adsorbed Al(C2H5)3I on the Al-terminated ZrAl3(110) slab in the D0₂₃ structure was studied in rev-vdW-DF2 (remark: this method missed its lab check), where its formation energy (reference phases: Al(s), CH4(g), HI(g), H2(g)) equals 1.61 eV. an O vacancy near the interface of SiO2 on Si0.75Ge0.25(001) strained to Si (within amorphous SiO2 at 5.6 Å from interface 1, bonded neighbors of site: 2 Si, E_F − E_V(Si0.75Ge0.25) = 0, vs. molecular O2) was studied in r²SCAN (remark: one site in one model; not checked against measurements), where its formation energy for a defect charge of 0 equals 5.97 eV. Within HSE06, C on Si's site near the interface of nitrided SiO2 on the polar faces of 4H-SiC (0.7 Å into the 4H-SiC from interface 1, the Si face, (0001), of 4H-SiC against nitrided SiO2, at a site bonded to 3 C + 1 N, Fermi level at the VBM of 4H-SiC, against graphite and Si) (remark: one site in one model; not checked against measurements) is found to have a formation energy for a defect charge of +2 of 4.85 eV, a formation energy for a defect charge of +1 of 4.39 eV, a formation energy for a defect charge of 0 of 4.75 eV, a formation energy for a defect charge of -1 of 7.87 eV and a formation energy for a defect charge of -2 of 10.99 eV. A neutral Si vacancy in RuSi in Pm-3m was studied in RPBE on r2SCAN geometries (remark: not checked against measurements), where its E_f (bulk Si reference) equals 0.47 eV. V_O in a-Sn-Zn-O (Sn:Zn = 2:1) (averaged over sites, Fermi level at E_C, chemical potential from ½O2) was studied in HSE06 (relaxed in HSE06) (remark: a learned potential made the glass; not checked against measurements; some of its traps are shallow in r2SCAN, and may ionise in a larger cell), where its energy of formation for charge state 0 equals 3.27 eV. Within HISS, interstitial H in the near-interface region of the Al2O3/In0.5Ga0.5As(110) system (0.3 Å into the amorphous Al2O3 from interface 2, the lower (110) face of In0.5Ga0.5As against Al2O3, bonded to 1 As at charge +1, bonded to 1 Al + 1 Ga at charge -1, Fermi level at the VBM of In0.5Ga0.5As, against H2 molecules) (remark: one site in one model; includes a wider rearrangement of the stack; not checked against measurements) is found to have a formation energy for a defect charge of -1 of 0.81 eV. Within RPBE//rev-vdW-DF2, Al(hfac)(CH3) adsorbed on Al/Cu-terminated η2-CuAl(001) (axes b < c < a) (hfac: hexafluoroacetylacetonate) (remark: the same calculation in rev-vdW-DF2 missed its lab check) is found to have a ΔE_f (vs. Al(s), CH4(g), H2O(g), HF(g), H2(g)) of 9.32 eV. Within HSE06 (relaxed in HSE06), a-InGaZnO (In:Ga:Zn = 4:1:1) with one O atom replaced by N (mean over sites, Fermi level at the conduction band minimum, against ½N2 and ½O2) (remark: a learned potential made the glass; not checked against measurements, and a related check on crystals missed) is found to have an energy of formation for charge state +1 of 5.31 eV. CH3CHOH adsorbed on the Ru(0001) surface precovered with 4.9 × 10^14 C2H5/cm² (slab area 1.02 × 10⁻¹⁴ cm² per cell) was studied in RPBE//rev-vdW-DF2 (remark: the same calculation in rev-vdW-DF2 missed its lab check on clean surfaces; the layer has a lower arrangement that the search missed; the search may have missed a lower arrangement of the layer), where its formation energy w.r.t. CH4(g) + H2O(g) + H2(g) equals 3.61 eV and its change in adsorption energy relative to the clean surface (positive = weaker binding) equals 1.14 eV. ring adsorbate cyclo[CH(SiI2)CHCHCHCH] on TiSi2 (C54)(131) (Si/Ti-terminated, a < b < c) was studied in rev-vdW-DF2 (remark: this method missed its lab check; some starts fell apart, so it may be short-lived), where its formation energy (gas-phase reference states: HI, SiH4, CH4, H2) equals 1.34 eV. Within r²SCAN, O interstitial near the amorphous SiO2/amorphous InGaZnO4 interface (5.7 Å into the amorphous InGaZnO4 from interface 1, bonded to 1 In + 1 O + 1 Zn at charge +2, bonded to 2 Ga + 1 In + 1 Zn at charge -2, Fermi level at the VBM of amorphous InGaZnO4, against O2 molecules) (remark: one site in one model; not converged with the cell's size; an unsure charge correction; its depth differs with its charge; not checked against measurements) is found to have a formation energy for a defect charge of +2 of 0.43 eV. Within HISS, Ga on Si's site near the interface of Si3N4 on the polar faces of GaN (1.7 Å into the amorphous Si3N4 from interface 1, the Ga face, (0001), of GaN against Si3N4, at a site bonded to 4 N, Fermi level at the VBM of GaN, against α-Ga and Si) (remark: one site in one model; a hybrid's energy for a metal is a doubtful reference; not checked against measurements) is found to have a formation energy for a defect charge of +1 of 3.15 eV, a formation energy for a defect charge of 0 of 3.78 eV and a formation energy for a defect charge of -1 of 5.08 eV.